- monoclinic ZrO₂, Ge–Nb complex (Ge_Zr–Nb_Zr), charge state +1: r2SCAN meta-GGA (remark: such values missed their lab check) initial-state O 1s binding-energy shift from the perfect crystal (one atom 1.0 Å from the defect's centre) 0.63 eV, initial-state O 1s binding-energy shift from the perfect crystal (one atom 1.7 Å from the defect's centre) 0.09 eV, initial-state O 1s binding-energy shift from the perfect crystal (one atom 2.3 Å from the defect's centre) 0.38 eV, initial-state O 1s binding-energy shift from the perfect crystal (one atom 2.5 Å from the defect's centre) 0.71 eV, initial-state O 1s binding-energy shift from the perfect crystal (one atom 2.6 Å from the defect's centre) 0.27 eV, initial-state O 1s binding-energy shift from the perfect crystal (one atom 2.9 Å from the defect's centre) 0.07 eV
- interstitial C near the interface of Al2O3 on 4H-SiC(0001), 1.7 Å into the amorphous Al2O3 from interface 2, the C face, (000-1), of 4H-SiC against Al2O3, bonded to 1 Al + 2 O at charge 0, bonded to 2 Al + 1 O at charge -4: TASK (remark: one site in one model; includes a wider rearrangement of the stack; involves a charge that breaks a bond of the interface's own; the defect moves or rebonds away from this site; not converged with the cell's size; the same calculation in HSE06 missed its lab check) effective correlation energy U (charge -3) -0.34 eV
- amorphous SiO₂ with 4.1 F atoms/nm², N atom (bonded to 2 C and Mo) of intact adsorbed Mo(NtBu)2(NMe2)2, at a coverage of 0.69/nm²: HSE06 ΔSCF on r²SCAN+rVV10 geometries (remark: its lab check passed, but had no case like this; one small patch, and a learned potential made the glass; the surface is metastable, as it has a lower form) core-level N 1s binding energy (from the vacuum level of the adsorbate-free surface, calibrated to one measured line) 403.99 eV
- OH-terminated bixbyite In₂O₃(111) with a bridging OH density of 3.4 nm⁻², C atom (in C2H3O2; bonded to 2 O and C) of the adsorbed product of the step OH* + AcOH → OAc* + H2O, at a coverage of 0.56/nm²: r²SCAN on r²SCAN+rVV10 geometries (remark: the product may have lower forms) Bader charge of C (ground state) 1.69 e
- hafnium oxide HfO₂ (Pca2₁), C–La complex (C_O–La_Hf), q = -1, 4-coordinate O site, point group C1: RPBE at r²SCAN's lattice bond length C-O (at the defect) 1.582 Å
- Os-Al compound OsAl (Pm3̄m), disorder due to antisite defects, Bragg–Williams order parameter 0.00, with 1 for perfect order and 0 for complete disorder, initialized ferromagnetically: DFT (PBEsol) (remark: the lattice partly rebuilt itself on relaxing; a cell changed shape, which a film might not allow; relaxed without spin) root-mean-square displacement of the atoms from their lattice sites 0.46 Å, largest principal strain against the perfect crystal at equal volume (in any cell, uncertain by up to 2 points) 10.5 %
- hydrolytic cleavage of Si-O in Si(OH)F₂-OH facilitated by H₃PO₄, in water, extra explicit waters: 3, etchant: 1 M, mechanism: associative: ωB97M-V/SMD//B3LYP-D4 (remark: this method missed its lab check; a structure keeps a stray imaginary mode) Gibbs energy of the reactant complex relative to the separated reactants (25 °C) 10.7 kJ/mol, Gibbs energy of the second intermediate relative to the separated reactants (adduct, 25 °C) 36.6 kJ/mol
- Rh(111) (clean surface), Ru atom (in C5H5Ru; bonded to 5 C, and to 3 Rh of the surface) of reacted RuCp2 (split into C5H5Ru (on Rh) and C5H5 (on Rh)), at a coverage of 1.01/nm²: r²SCAN ΔSCF on r²SCAN+rVV10 geometries (remark: its lab check passed, but had no case like this; its calibration, in a metal, may not carry over; other products may be lower; less sure for a transition metal in a compound) core-level Ru 3d5/2 binding energy (from the Fermi level, calibrated to one measured line) 279.69 eV